DFT results

When a C atom (in a molecule with no bond to the surface; bonded to 2 H, C and Ga; one of 3 alike) of intact adsorbed GaEt3 on a-SiO2 (4.1 Si-CH3/nm²) (adsorbate coverage of 0.69 per nm²) is calculated with HSE06 ΔSCF on r²SCAN+rVV10 geometries (remark: not checked against measurements; one small patch, and a learned potential made the glass), the core-level C 1s binding-energy shift (relative to C bonded to 2 H, C and Ga in gaseous GaEt3) is -1.37 eV.